{"compound": "InSnZn₄", "space_group": "No. 216", "method": "r2SCAN meta-GGA", "average volume of zinc atoms by Bader partitioning [Å^3]": 16.0, "average volume of indium atoms by Bader partitioning [Å^3]": 22.1, "average volume of tin atoms by Bader partitioning [Å^3]": 24.4}
{"compound": "NiPtO4", "space_group": "Cmmm", "method": "r²SCAN+U", "44 component of the elastic stiffness tensor in Voigt notation [GPa]": 84.8, "55 component of the elastic stiffness tensor in Voigt notation [GPa]": 85.3, "66 component of the elastic stiffness tensor in Voigt notation [GPa]": 18.5}
{"compound": "La₂O₂Te", "space_group": "No. 139", "method": "r2SCAN meta-GGA", "La 5d orbital occupancy per atom": 1.3, "barycentre of the filled part of the La 5d band referenced to the valence band edge E_v [eV]": -3.30, "La 4f orbital occupancy per atom": 0.2, "barycentre of the filled part of the La 4f band referenced to the valence band edge E_v [eV]": -2.56, "O 2p orbital occupancy per atom": 4.7, "barycentre of the filled part of the O 2p band referenced to the valence band edge E_v [eV]": -3.31}
{"compound": "Cl₇Mn₂Rb₂Tl", "space_group": "No. 139", "method": "HSE06 hybrid DFT", "max abs(m) in Mn atomic spheres [Bohr magnetons]": 4.44}
{"compound": "MgNSc₂", "space_group": "No. 63", "method": "r2SCAN meta-GGA", "number of electrons per f.u. not assigned to any atom": 0.10}
{"compound": "CrCsP₂S₃Se₄", "space_group": "No. 5", "method": "r²SCAN+rVV10", "unsigned quadrupole coupling constant (QCC) of Cr [MHz]": 0.795, "highest pure quadrupole resonance frequency of chromium [MHz]": 0.450, "V_zz at the P nucleus [×10²¹ V/m²]": 3.19, "(V_xx − V_yy)/V_zz at the P site": 0.22}
{"compound": "LiRuSiV", "space_group": "No. 216", "method": "r²SCAN + spin-orbit coupling", "spin-orbit-induced spin splitting in the valence band [meV]": 0.00, "conduction-electron spin splitting [meV]": 0.00}
{"compound": "O₁₄S₂Te₂Yb₂Zn", "space_group": "No. 2", "method": "r2SCAN meta-GGA", "magnitude of m_s(Yb) with SOC [Bohr magnetons]": 0.86, "total spin moment (SOC included) [μB per formula unit]": 1.83}
{"compound": "F₈HgLi₂Zn", "space_group": "No. 12", "method": "r2SCAN meta-GGA", "DOS(E_F) [per eV per atom]": 0.25}
{"compound": "ZrTa2Ru3", "space_group": "P4/mmm", "method": "r2SCAN meta-GGA", "remark": "metallic, and in good metals electrons carry most of the heat", "B/G": 2.71, "v_l [km/s]": 4.97, "v_t [km/s]": 2.47, "average sound velocity [km/s]": 2.78, "θ_D [K]": 325, "theoretical minimum κ_L [W m⁻¹ K⁻¹]": 0.86}
{"compound": "N₆SrZr₄", "space_group": "No. 63", "method": "r2SCAN meta-GGA", "avg. Bader charge (Sr) [e]": 1.49, "avg. Bader charge (Zr) [e]": 2.31, "avg. Bader charge (N) [e]": -1.79}
{"compound": "Cr₂Na₃Te₆V", "space_group": "No. 12", "method": "HSE06 hybrid DFT", "calculated bandgap energy [eV]": 0.40}
{"compound": "Ba₂Bi₅Pt", "space_group": "No. 107", "method": "r²SCAN+rVV10", "volume-specific absorption cross-section σ_abs/V of a small sphere in H₂O (400–700 nm) [μm²/μm³]": 21, "volume-specific absorption cross-section σ_abs/V of a small sphere in H₂O (700–1350 nm) [μm²/μm³]": 5.6}
{"compound": "alabandite (MnS)", "method": "r2SCAN meta-GGA", "avg. Bader charge (Mn) [e]": 1.28, "avg. Bader charge (S) [e]": -1.28}
{"compound": "C₁₂H₁₂Cl₄N₂O₄", "space_group": "No. 15", "method": "r²SCAN+rVV10 shifted to the HSE06 gap", "zero-frequency electronic refractive index": 1.72, "high-frequency relative permittivity": 2.96, "n(589 nm)": 1.75, "long-wavelength birefringence": 0.103, "optical birefringence at 589 nm": 0.115, "Abbe number V_d": 35}
{"compound": "O₉Se₃W", "space_group": "No. 9", "method": "r²SCAN+rVV10", "distance to the convex hull [meV atom⁻¹]": 62, "cohesion energy [eV per atom]": 4.42, "ρ [g cm⁻³]": 5.03, "energy of formation including the spin-orbit interaction [eV per atom]": -1.170}